Calculated properties

Within PBEsol on HSE06 geometries, Sn on Si's site next to a vacancy of O in α-quartz SiO2 (P3221) (charge -1, spin 1/2, about C1 symmetry) is found to have a net spin on all the O atoms of 0.34 electrons, a net spin on all the Si atoms of 0.33 electrons and a net spin on all the Sn atoms of 0.33 electrons.